According to HSE06, Rb16MnFe15F48 in Fmmm has a ρ of 4.42 g/cm3 and an energy relative to the most stable decomposition products of 0 meV atom⁻¹. According to r²SCAN+rVV10, VW<sub>7</sub>Se<sub>16</sub> in P-6m2 has a ρ of 8.76 g/cm3, an energy relative to the most stable decomposition products of 14 meV atom⁻¹, an atomisation energy per atom of 5.09 eV per atom and a density of states at the Fermi level of 0.17 per eV per atom. According to r2SCAN, V<sub>3</sub>Mn<sub>3</sub>Si<sub>2</sub> in R32 has a ρ of 6.46 g/cm3, an energy relative to the most stable decomposition products of 33 meV atom⁻¹, an atomisation energy per atom of 4.54 eV per atom and a density of states at the Fermi level of 0.65 per eV per atom. At the r2SCAN level, SrLaNiRuO<sub>6</sub> in Pc shows a ρ of 6.62 g/cm3, an energy relative to the most stable decomposition products of -26 meV atom⁻¹ and an atomisation energy per atom of 5.69 eV per atom. At the r2SCAN level, Mg<sub>2</sub>GaPN<sub>4</sub> in Pc shows a ρ of 3.87 g/cm3, an energy relative to the most stable decomposition products of -4 meV atom⁻¹ and an atomisation energy per atom of 4.61 eV per atom. At the HSE06 level, ZrTiInN in P6<sub>3</sub>mc shows a ρ of 7.09 g/cm3 and an energy relative to the most stable decomposition products of 31 meV atom⁻¹. According to r2SCAN, TiCu<sub>3</sub>Al in Cmcm has a ρ of 6.79 g/cm3, an energy relative to the most stable decomposition products of 19 meV atom⁻¹, an atomisation energy per atom of 4.24 eV per atom and a density of states at the Fermi level of 0.43 per eV per atom. At the r2SCAN level, ScMoO4 in P-1 shows a ρ of 4.95 g/cm3, an energy relative to the most stable decomposition products of 51 meV atom⁻¹ and an atomisation energy per atom of 6.31 eV per atom. According to r2SCAN, Ca<sub>6</sub>Pt<sub>2</sub>N in P2<sub>1</sub>/c has a ρ of 4.63 g/cm3, an energy relative to the most stable decomposition products of 23 meV atom⁻¹, an atomisation energy per atom of 4.00 eV per atom and a density of states at the Fermi level of 0.45 per eV per atom. Measurements on LaZn11 (I41/amd) find a density of 7.27 g/cm³ (BaCd11 type, X-ray density, X-ray powder diffraction). According to r2SCAN, LaZn<sub>11</sub> in I4<sub>1</sub>/amd has a ρ of 7.53 g/cm3, an energy relative to the most stable decomposition products of -2 meV atom⁻¹, an atomisation energy per atom of 1.94 eV per atom and a density of states at the Fermi level of 0.25 per eV per atom. According to r2SCAN, NbVC<sub>2</sub> in R-3m has a ρ of 6.88 g/cm3, an energy relative to the most stable decomposition products of 84 meV atom⁻¹, an atomisation energy per atom of 7.12 eV per atom and a density of states at the Fermi level of 0.39 per eV per atom. According to r2SCAN, Pr2GaSe in Cmcm has a ρ of 6.53 g/cm3, an energy relative to the most stable decomposition products of 14 meV atom⁻¹ and a density of states at the Fermi level of 0.45 per eV per atom. In experiments on Ba3V2O8 (R-3m), the density is 5.14 g/cm³. According to r²SCAN+rVV10, palmierite-type Ba<sub>3</sub>V<sub>2</sub>O<sub>8</sub> has a ρ of 5.25 g/cm3, an energy relative to the most stable decomposition products of -151 meV atom⁻¹ and an atomisation energy per atom of 6.22 eV per atom. According to r²SCAN+rVV10, Ag3BiTe4 in P2/m has a ρ of 7.50 g/cm3, an energy relative to the most stable decomposition products of 73 meV atom⁻¹, an atomisation energy per atom of 2.79 eV per atom and a density of states at the Fermi level of 0.04 per eV per atom. At the r2SCAN level, ordered Sn<sub>0.5</sub>Ge<sub>0.5</sub>O<sub>2</sub> in I4<sub>1</sub>md shows a ρ of 6.58 g/cm3, an energy relative to the most stable decomposition products of 48 meV atom⁻¹ and an atomisation energy per atom of 4.84 eV per atom. According to r2SCAN, Y3RhGa3 in Cmcm has a ρ of 6.38 g/cm3, an energy relative to the most stable decomposition products of 83 meV atom⁻¹, an atomisation energy per atom of 4.52 eV per atom and a density of states at the Fermi level of 0.52 per eV per atom.